First-principles data

WReS4, nanosheet, +1% in-plane biaxial strain / PBEsol / D(E) averaged from about 0.2 eV below to about 0.2 eV above E_F: 0.501 states/eV per atom / E(ε) − E(0): 1.891 meV atom⁻¹ / mean in-plane 2D stress (positive = tensile): 1.159 N/m
BeZnSeTe [Pmm2, orthorhombic] / r2SCAN+D3(BJ) (remark: doubtful: it includes the strain energy of another functional's geometry) / enthalpy of formation: -0.43 eV/atom
In3Ga2P2As3 [R3m, rhombohedral] / r2SCAN / enthalpy of formation: -0.38 eV/atom
rocksalt cadmium telluride / LDA / D(E) averaged from about 0.2 eV below to about 0.2 eV above E_F: 0.431 states/eV per atom / avg. Fermi velocity v_F: 6.005 10⁵ m/s